First-principles data

formula	case	functional	remark	result
bare ruthenium(0001)	reaction Hf(NMe2)4 → C8H23HfN4* + H* (by C-H scission; Hf(NMe2)4 = tetrakis(dimethylamido)hafnium) at a full inhibitor layer of CF3COOH (bound by CF3COOH → C2O2F3* + ½ H2; 6.3 per nm²), surface cell area 1.57 nm²	rev-vdW-DF2//r2SCAN+rVV10	not checked against measurements; a higher saddle may lie on the way; other bonds change too; the inhibitors move aside, over an unknown barrier	ΔE‡ relative to the separated reactants 2.71 eV; shift of the transition-state energy by the inhibitor, inhibited less uninhibited surface, each at its best site 5.55 eV
OH-terminated amorphous SiO2 (4.1 OH nm⁻²)	reaction O-H* + HfCp(NMe2)3 → O-Hf(C5H5)(NMe2)2* + HNMe2 (HfCp(NMe2)3 = (cyclopentadienyl)tris(dimethylamido)hafnium) at a full inhibitor layer of methanesulfonic acid (bound by MeSO3H + OH* → CH3SO3* + H2O; 3.4 per nm²), surface cell area 1.45 nm²	HSE06-D3(BJ)//r2SCAN+rVV10	not checked against measurements; from a constrained structure, not a true saddle; one patch of a glass that a learned potential made; the slab has a lower form	ΔE‡ relative to the separated reactants 1.56 eV; transition-state energy relative to the adsorbed state 2.41 eV; shift of the transition-state energy by the inhibitor, inhibited less uninhibited surface, each at its best site 3.23 eV
amorphous Si3N4 with 4.3 NH2 and 4.3 NH per nm²	reaction [C11H19O2]* + MoO2Cl2 → Cl* + [C11H19O2]MoO2Cl at a full inhibitor layer of 2,2,6,6-tetramethyl-3,5-heptanedione (enol) (bound by Hthd + NH2* → C11H19O2* + NH3; 1.7 per nm²), less one molecule per cell,, 1.16 nm² cell	rev-vdW-DF2//r2SCAN+rVV10	not checked against measurements; its edge-sharing tetrahedra may be unusually reactive; one patch of a glass that a learned potential made; the reference layer relaxed to a lower form; the slab has a lower form	ΔE‡ relative to the separated reactants 1.78 eV; transition-state energy relative to the adsorbed state 2.70 eV; ΔE_rxn (separated reactants → adsorbed products) -1.04 eV; reaction energy including product desorption, relative to the separated reactants -0.01 eV
bare tungsten(110)	reaction HfCp(NMe2)3 → Hf(C5H5)(NMe2)2* + NMe2* (HfCp(NMe2)3 = (cyclopentadienyl)tris(dimethylamido)hafnium) at a full inhibitor layer of hexanethiol (bound by HexSH → C6H13S* + ½ H2; 6.1 per nm²), surface cell area 1.48 nm²	rev-vdW-DF2//r2SCAN+rVV10	not checked against measurements; a structure isn't fully relaxed; a surface atom is drawn up, over an unknown barrier; from a constrained structure, not a true saddle	ΔE‡ relative to the separated reactants 10.17 eV; transition-state energy relative to the adsorbed state 10.51 eV; shift of the transition-state energy by the inhibitor, inhibited less uninhibited surface, each at its best site 12.55 eV
amorphous Al2O3 with 7.2 OH per nm²	reaction SiH4 → SiH3* + H*, 1.11 nm² cell	rev-vdW-DF2//r2SCAN+rVV10	r2SCAN+rVV10 missed its lab check on barriers; one patch of a glass that a learned potential made; the slab has a lower form	ΔE‡ relative to the separated reactants 0.57 eV
amorphous HfO2 with 6.7 OH per nm²	reaction O-H* + Hf(MeCp)2Me2 → O-Hf(MeCp)Me2* + MeCpH (Hf(MeCp)2Me2 = dimethylbis(methylcyclopentadienyl)hafnium) at a full inhibitor layer of butanethiol (bound by BuSH + OH* → C4H9S* + H2O; 3.3 per nm²), 1.19 nm² cell	optB88-vdW//r2SCAN+rVV10	not checked against measurements; a higher saddle may lie on the way; a surface atom is drawn up, over an unknown barrier; an unconfirmed saddle; one patch of a glass that a learned potential made	ΔE‡ relative to the separated reactants 1.84 eV; transition-state energy relative to the adsorbed state 2.93 eV; shift of the transition-state energy by the inhibitor, inhibited less uninhibited surface, each at its best site 2.05 eV